Calculated properties

r²SCAN-D4/SMD//B3LYP-D4 run on breaking of the germanium-germanium bond in Ge(GeH₃)(OH)₂-GeH₃ (a molecular model of germanium) by liquid water, 3 additional explicit water molecules, pure water, associative mechanism (remark: this method missed its lab check; in ωB97M-V/SMD it lies below a neighboring minimum, so is no barrier from that side) finished: ΔG‡(TS1) vs. separated reactants (Ge–O formation + H transfer, 25 °C) = 82.0 kJ/mol, Gibbs energy ΔG of transition state 3 (involving 2 hydrogen transfers) at 25 °C referenced to the reactants at infinite separation = 114.0 kJ/mol
ωB97M-V//ωB97X-D3(BJ) run on gaseous Ta(iPr)F3, name: trifluoro(isopropyl)tantalum (remark: not checked against measurements) finished: adiabatic ionisation energy to the rearranged cation = 6.68 eV
r²SCAN+rVV10 run on low-density a-SiO₂, one Xe atom, site of lowest insertion energy in one supercell, nearest atom of the unperturbed glass 3.75 Å from its center, tightest contact Xe–O 3.76 Å, thermal motion neglected (remark: the glass is a bond-switching model) finished: highest harmonic frequency of the guest (host atoms fixed) = 30 1/cm, 2nd highest guest harmonic frequency in the frozen-host approximation = 20 1/cm, 3rd highest harmonic frequency of the guest (host atoms fixed) = 10 1/cm
scalar-relativistic r²SCAN run on Rh–W pair (neutral atoms, isolated), spin-polarized (unrestricted), lowest state found finished: expectation value of S² at a separation of 0.9 Å = 3.92, expectation value of S² at a separation of 1 Å = 3.87, expectation value of S² at a separation of 1.1 Å = 3.77, expectation value of S² at a separation of 1.2 Å = 3.76, expectation value of S² at a separation of 1.3 Å = 3.76, expectation value of S² at a separation of 1.4 Å = 3.77
r²SCAN on r²SCAN+rVV10 geometries run on non-crystalline SiCN hydrogenated to 39 at.% H (cell formula Si₃₆N₂₂C₂₈H₅₄), reaction Si-H + H2O → Si-OH + H2 of one molecule with one Si-H bond, one representative site: d(Si–H) = 1.49 Å, attacked Si neighbors 1 H + 1 N + 2 C, leaving H neighbors 1 Si (remark: not checked against measurements; the glass is a bond-switching model) finished: insertion energy of the intact molecule from the gas phase to a site beside the bond in the empty glass = -0.48 eV
B2GP-PLYP-D3(BJ)//ωB97X-D3(BJ) run on gas-phase ion-pair formation e⁻ + WCp(CO)(NO) → W(CO)(NO)⁺ + Cp⁻ + e⁻ (remark: not checked against measurements; the double hybrid and the other functionals disagree; a ground state's spin is unsure) finished: thermochemical threshold Eth(0 K) = 11.60 eV
ωB97X-D3(BJ) run on the transition state of the gas-phase reaction MoO2Br2 + B(OH)(OSiH3)2 → MoO(OB(OSiH3)2)(OH)Br2, singlet path; second reactant: a molecular model of boron's hydroxyl; surface modeled: silica finished: H···O separation in the bond undergoing cleavage = 1.31 Å, H-O Mayer bond order (breaking bond) = 0.29, Mo···O separation in the nascent bond = 2.21 Å, Mayer bond index for the forming Mo-O bond = 0.38, H···O separation in the nascent bond = 1.14 Å, Mayer bond index for the forming H-O bond = 0.60
ωB97M-V//ωB97X-D3(BJ) run on gas-phase dissociative ionization e⁻ + SiMe(OH)2 → Si(OH)2⁺ + CH3 + 2 e⁻ (remark: not checked against measurements) finished: thermochemical threshold Eth(0 K) = 10.70 eV
HSE06 run on ZnSe (zinc(II) selenide), Sn_Se finished: zero-phonon energy for electron capture at a centre of charge +1 = 1.43 eV, E_rel (e⁻ capture at q = +1) = 0.68 eV, ⟨ħω⟩ (e⁻ capture, initial q = +1) = 16 meV, lower bound on the Huang–Rhys factor S for electron capture in charge state +1 = 43.3, classical NMP barrier (e⁻ capture, initial charge state +1) = 0.20 eV, Eem (radiative e⁻ capture, initial charge +1) = 0.75 eV
r²SCAN ΔSCF on r²SCAN+rVV10 geometries run on Si(100)-(2×1) with every dimer capped by one OH and one H, the OH groups aligned on one side of the row, Zr atom (in C8H25N4Zr; bonded to 4 N, and to O of the surface) of reacted Zr(NMe2)4 (turned into C8H25N4Zr (with H from the slab, on O)), adsorption density 0.85 nm⁻² (remark: not checked against measurements; other products may be lower; less sure for a transition metal in a compound) finished: initial-state part of the Zr 3d5/2 shift (relative to Zr bonded to 4 N in gaseous Zr(NMe2)4) = 0.93 eV
rev-vdW-DF2 run on adsorbed F atom on H-precovered Ir(211), H precoverage 5.5 × 10¹⁴ cm⁻², A = 1.09 nm² finished: net atoms-in-molecules (AIM) charge of the adsorbate = -0.58 e, ΔΦ_ads = 0.10 eV, highest-frequency harmonic mode of the adsorbate = 393 1/cm
r²SCAN run on substitutional nitrogen impurity (N_O) in an amorphous oxide of In and Ga in the atomic ratio 1:1, charge +1, as N bonded to an O, with O bonded to In at 2.18 Å, In at 2.26 Å, and N bonded to Ga at 1.96 Å, Ga at 1.98 Å, Ga at 2.04 Å (remark: a learned potential made the glass) finished: d_O-N = 1.485 Å, highest local vibrational mode frequency of the defect (harmonic, frozen host) = 857 1/cm, Bader partial charge on that oxygen = -0.89 e, Bader partial charge on that nitrogen = -0.90 e
r²SCAN on r²SCAN+rVV10 geometries run on adsorbate-free Mo(110), C atom (in C2H5; bonded to 3 H and C, and to Mo of the surface) of reacted GaEt3 (split into C4H10Ga (on Mo) and C2H5 (on Mo)), adsorption density 0.89 nm⁻² (remark: other products may be lower) finished: ground-state Bader charge of C = -0.06 e, atoms-in-molecules (AIM) charge on C with the core vacancy present and its charge counted = -1.13 e, extra electrons in the adsorbate's Bader volumes with the core hole relative to the ground state (overestimate of charge transfer) = 0.60
HSE06 run on polar orthorhombic (Pca2_1) Hf₀.₅Zr₀.₅O₂, La on 6.25% of cation sites, Ga on 6.25% of cation sites, compensating O vacancies on 3.12% of O sites, zero stress, single Hf₁₄Zr₁₄La₂Ga₂O₆₂ SQS, single domain, axis 1 ∥ long axis, axis 3 ∥ P (fluorite reference) (remark: not checked against measurements) finished: piezoelectric coefficient d33 = -1.5 pm/V, piezoelectric coefficient d31 = -3.4 pm/V, piezoelectric coefficient d32 = -2.5 pm/V, piezoelectric coefficient d15 = -4.0 pm/V, piezoelectric coefficient d24 = 4.6 pm/V, effective piezoelectric coefficient d33,f of a clamped film along c = -3.32 pm/V
detailed balance with unit sticking on r²SCAN+rVV10//rev-vdW-DF2 run on SiF₂* on Co/Si-terminated CoSi₂(110) (remark: the same calculation in rev-vdW-DF2 missed its lab check on binding energies) finished: base-10 logarithm of the desorption rate constant in s⁻¹ at 200 °C = -8.4, base-10 logarithm of the desorption rate constant in s⁻¹ at 300 °C = -4.1, base-10 logarithm of the desorption rate constant in s⁻¹ at 400 °C = -1.1
r²SCAN-D4//ωB97X-D3(BJ) run on gaseous IrFCl2, name: dichlorofluoroiridium (remark: not checked against measurements; a ground state's spin is unsure) finished: adiabatic ionization potential = 9.55 eV
RPBE//rev-vdW-DF2 run on Al(CH3CH(CH2)CH3)2(CH3CH(CH3)O) adsorbed on Al-terminated Al3Ti(110) (remark: the same calculation in rev-vdW-DF2 missed its lab check; some starts fell apart, so it may be short-lived) finished: adsorption energy E_ads (negative = bound) = -0.31 eV, formation energy referenced to solid Al and gas-phase CH₄, H₂O and H₂ = 8.05 eV
r²SCAN ΔSCF on r²SCAN+rVV10 geometries run on hydroxylated α-Al₂O₃(0001) termination with 15.3 μ-OH/nm², Cl atom (in Cl5Si2; bonded to Si; accepting an H bond from O; Cl-Si 2.19 Å; one of 3 alike) of the adsorbed product of the step O-H* + Si2Cl6 → O-Si(SiCl3)Cl2* + HCl (SiCl3 = trichlorosilyl), adsorption density 0.73 nm⁻² (remark: its lab check passed, but had no case like this; the product may have lower forms) finished: binding energy Eb of the chlorine 2p3/2 level with respect to the vacuum level of the surface without adsorbates (calibrated to one measured line) = 202.45 eV
r²SCAN run on Si dangling bond (backed by three O) near the interface of SiO2 on Si(001) under 1.5% biaxial tension, within non-crystalline SiO₂, 3.6 Å from interface no. 2 (remark: one site in one model; one charge is only metastable; a lower electronic state wasn't relaxed; the same calculation in HSE06 missed its lab check) finished: ε(0/-1) − E_VBM, Si = 1.26 eV
r²SCAN+rVV10 run on sphalerite-type AlN with 4.17% Mg occupancy of the cation sites and 4.17% O occupancy of the anion sites, zero pressure, one Al₄₆Mg₂N₄₆O₂ SQS (remark: the same calculation in HSE06 missed its lab check) finished: calculated Eg (counting any defect levels) = 3.67 eV
r²SCAN run on amorphous In₂O₃, O atom (bonded to 4 In; to 3 In without the defect; 2.96 Å from the defect) at an O vacancy holding one H (charge -1; as H on metal; the missing O was bonded to 3 In; nearest metals In at 2.1 Å, In at 2.4 Å, In at 2.5 Å, In at 3.2 Å and In at 3.6 Å) (remark: not checked against measurements; a learned potential made the glass; it may ionize in a larger cell; metals trap two of the electrons, and in HSE06 such forms are almost never as stable as charge +1; includes a lasting rearrangement of the glass; without the cell's charged background, about 0.2 eV higher per unit of positive charge; with the core hole its sign may differ) finished: O 1s binding energy shift in the initial-state approximation, relative to the O mean in the pristine film = 0.48 eV, initial-state O 1s core-level binding energy shift relative to the same atom in the defect-free structure = -0.29 eV
r²SCAN run on Sc at the Σ5 (210)[001] symmetric tilt grain boundary in fcc Rh, substituting for Rh 3.6 Å from the boundary plane, one solute atom per 0.81 nm² (remark: this method missed its lab check) finished: E_seg relative to a substitutional site in bulk Rh (negative if bound) = 0.00 eV
PBE0-D3(BJ) run on gas-phase reaction GeCl4 + NH3 → GeCl3(NH2) + HCl finished: absolute wavenumber of the transition state's imaginary normal mode = 175 1/cm, r‡(N···H), breaking = 1.144 Å, r‡(Ge···Cl), breaking = 3.019 Å, transition-state Cl-H bond length (bond being formed) = 1.705 Å, transition-state Ge-N bond length (bond being formed) = 1.914 Å
ωB97M-V//ωB97X-D3(BJ) run on gas-phase dissociation Ni(EtCp)(OH)⁺ → Ni(EtCp)⁺ + OH (remark: not checked against measurements; spin-contaminated; a ground state's spin is unsure) finished: E_diss at 0 K = 2.91 eV
rev-vdW-DF2 run on reaction of surface-bound Mo(NH₂)F with one hydrogen adatom that leaves Mo(NH₂) and HF adsorbed on the Mo/N-terminated (001) face of beta-phase Mo₂N (remark: the saddle is only one stage's, and another may be higher; DFT didn't follow the whole path) finished: d(Mo–F) at the transition state for the bond being cleaved = 3.58 Å, forming F-H bond distance at the TS = 0.97 Å, imaginary frequency of the transition state (magnitude, rigid slab) = 40 1/cm, net adsorbate charge at the transition state from Bader analysis = -0.19 e, zero-point energy contribution to the forward activation barrier = 0.08 eV
PBEsol run on polar orthorhombic (Pca21) HfO2 with Al on 12.5% of the cation sites, Ce on 6.25% of the cation sites and compensating vacancies on 3.12% of the O sites, stress-free, one quasi-random Hf26Al4Ce2O62 cell (remark: not checked against measurements) finished: average ion-clamped dielectric constant ε∞ = 5.13
r²SCAN run on non-crystalline In–Ga–Zn oxide with [In]:[Ga]:[Zn] = 2:1:1, O atom (bonded to 3 In and 1 Zn; 3.46 Å from the defect) at an O vacancy (charge 0; the missing O was bonded to 1 In and 2 Ga; nearest metals In at 1.5 Å, Ga at 1.7 Å, Ga at 2.8 Å, Zn at 3.2 Å and Zn at 3.3 Å) (remark: not checked against measurements; a learned potential made the glass; with the core hole its sign may differ) finished: O 1s binding energy shift in the initial-state approximation, relative to the O mean in the pristine film = 0.25 eV, initial-state O 1s core-level binding energy shift relative to the same atom in the defect-free structure = -0.26 eV
RPBE//r²SCAN+rVV10 run on Si₀.₅Ge₀.₅(100)-(2×1) with one Cl per dimer atom, etch step (*Ge)GeCl3 + Cl(g) → *Ge• + GeCl4(g) (Cl• breaking the last Ge-Ge back bond; once the site has reacted with 2 Cl2), Ge site starting with three Ge–Cl bonds (2.17, 2.17, 2.18 Å) and one Ge–Ge bond (2.57 Å), 1.22 nm² periodic cell (remark: not checked against measurements; includes the strain of a crowded layer; one random arrangement of the alloy) finished: ΔE_des of the gaseous product = -0.21 eV
ωB97M-V/SMD//B3LYP-D4 run on aqueous oxidation of the Si-As bond of SiH2(OH)-AsH2 (a cluster model of arsenic-doped silicon) by peracetic acid, 3 extra explicit H2O, [etchant] = 1 M, multistep oxidation pathway (remark: this method missed its lab check) finished: electronic energy change on forming the reactant complex from the isolated reactants = -34.0 kJ/mol, electronic energy of the first transition state relative to the separated reactants (As-O forms and O-O breaks) = 43.8 kJ/mol, electronic energy of the first intermediate relative to the separated reactants (with the bond whole after the oxidant has split) = -291.0 kJ/mol, electronic energy of transition state 2, where the silicon–oxygen bond forms, relative to infinitely separated reactants = -278.9 kJ/mol, electronic energy of the second intermediate relative to the separated reactants (adduct after the oxidant has split) = -317.4 kJ/mol, ΔEel of the Si–As bond-breaking transition state TS3 vs. separated reactants = -293.9 kJ/mol
r²SCAN+rVV10 run on HCOOH/TiN(100), clean surface, non-dissociative adsorption, θ = 0.86 nm⁻² (remark: this method missed its lab check; the program warned about an electronic state; at best metastable, as a reacted form is lower in r2SCAN+rVV10) finished: adsorption energy (negative if bound) = -1.17 eV
transition-state theory on r²SCAN+rVV10 run on clean Ge-terminated Si(001)-(2×1), reaction Bi (adatom) + Ge (top layer) → Bi (top layer) + Ge (adatom) (an adatom's exchange into the top layer), surface supercell of 2.36 nm² (remark: not checked against measurements) finished: log₁₀ of the first-order rate constant for barrier crossing at 400 °C, in s⁻¹ = 5.7, log₁₀ of the first-order rate constant for barrier crossing at 600 °C, in s⁻¹ = 7.3, log₁₀ of the first-order rate constant for barrier crossing at 800 °C, in s⁻¹ = 8.3, log₁₀ of the first-order rate constant for barrier crossing at 1000 °C, in s⁻¹ = 9.0
rev-vdW-DF2 run on surface reaction WF₆(ads) + BH₂(ads) → WF₅(ads) + BH₂F(ads) on W(110) (remark: this method puts whole depositions too far uphill; an adsorbed state has a lower form, perhaps behind a barrier) finished: ΔE_rxn (species adsorbed separately) = -1.77 eV